Formula	Theory	Remark	Result
hexagonal Mg (0001) on a tetragonal SrTiN2 (001) substrate	r2SCAN+rVV10	-	shortest interatomic distance across the interface 2.18 Å; interface dipole 2.40 eV
P63/mmc C(0001) on P63mc PbI2(0001) [4H polytype]	r2SCAN+rVV10	-	shortest interatomic distance across the interface 3.68 Å; interface dipole -0.11 eV
hexagonal TaSi2 (10-10) on an orthorhombic BiInO3 (100) substrate	r2SCAN+rVV10	-	shortest interatomic distance across the interface 1.69 Å; interface dipole -0.60 eV
crystalline MoNb/a-Al2O3, interfacial oxygen 2 nm⁻²	r2SCAN with HSE06 band edges	a learned potential made the glass; doubtful	Schottky barrier Φ_p 4.157 eV
crystalline OsZn/a-HfSiO4	r2SCAN with HSE06 band edges	a learned potential made the glass; doubtful	Schottky barrier Φ_p 3.94 eV
Nb3Sn on CdSe(10-10)	r2SCAN with HSE06 band edges	this method failed its lab check	Schottky barrier Φ_n -0.11 eV; Schottky barrier Φ_p 1.53 eV
NbIr3 on AlGaN2(000-1)	r2SCAN with HSE06 band edges	this method failed its lab check	Schottky barrier Φ_n 1.45 eV; Schottky barrier Φ_p 2.73 eV
crystalline WC/a-ZrO2	DFT (r2SCAN)	a learned potential made the glass; this method failed its lab check	metal gate effective work function 4.172 eV
LaIr2 on BeTe(110)	r2SCAN with HSE06 band edges	this method failed its lab check	Schottky barrier Φ_n 1.81 eV; Schottky barrier Φ_p 0.60 eV
cubic Nb3Pt (100) on an orthorhombic perovskite NaMgF3 (101) substrate	r2SCAN+rVV10	-	shortest interatomic distance across the interface 2.15 Å; interface dipole 1.28 eV
YAg contact to β-Ga2O3 (001)	DFT (r2SCAN)	-	interfacial energy σ -4.73 J/m²
F-43m InSb(110) on P-4m2 InGaSb2(112) [zincblende (110)], fit 2	r2SCAN+rVV10 with HSE06 band edges	not checked against measurements	valence band offset E_v(InSb) − E_v(InGaSb2) -0.07 eV; conduction band offset E_c(InSb) − E_c(InGaSb2) -0.10 eV
SrTiO3/NaNbO3, coherently strained to (001)-oriented KTaO3	a dielectric-dependent hybrid + spin-orbit coupling	-	valence band offset E_v(SrTiO3) − E_v(NaNbO3) 0.118 eV; calculated band gap of SrTiO3 3.371 eV; calculated band gap of NaNbO3 3.147 eV
CoSi on Ge(001)	r2SCAN with HSE06 band edges	-	Schottky barrier Φ_n 0.60 eV; Schottky barrier Φ_p 0.05 eV
orthorhombic SrNbO3 (010) on a cubic BaO (100) substrate	r2SCAN+rVV10	-	shortest interatomic distance across the interface 2.08 Å; interface dipole 0.95 eV
GeS monolayer in contact with Au (110)	r2SCAN+rVV10 with HSE06 band edges	this method failed a lab check: a barrier's change between two contacts, against spectra	Schottky barrier Φ_n 1.013 eV; Schottky barrier Φ_p 1.387 eV